Computed values

| Compound | Case | Theory | Remark | E<sub>B</sub>, positive when bound, relative to interstitial F 7.0 Å deep in amorphous InGaZnO<sub>4</sub>, E<sub>F</sub> at the centre of the amorphous InGaZnO<sub>4</sub> gap [eV] | Binding energy relative to interstitial F 7.0 Å into amorphous InGaZnO<sub>4</sub>, bound positive, Fermi level at the amorphous InGaZnO<sub>4</sub> conduction band edge [eV] |
|---|---|---|---|---|---|
| substitutional Al on the Ga site plus added F near the a-SiO<sub>2</sub>/a-InGaZnO<sub>4</sub> heterointerface (interface model 2) | 6.4 Å into the amorphous InGaZnO4 from interface 1 | DFT-r2SCAN | one site in one model; the passivant doesn't stay bonded at the defect; not checked against measurements | 0.06 | 0.06 |